r2SCAN+U shifted to the HSE06 gap run on TlV2(P2O7)2 in P-1, #2 finished: n at 589 nm along the indicatrix axis 37° from the crystallographic c axis = 1.56, n (λ = 589 nm, E at 11° to a) = 1.69, refractive index at 589 nm in a direction 38° from the b axis = 1.84
r2SCAN shifted to the HSE06 gap run on ScZr3F15 in R-3c, #167 finished: real part of the refractive index at 589 nm with the electric field perpendicular to c = 1.59, n (E ∥ c, λ = 589 nm) = 1.60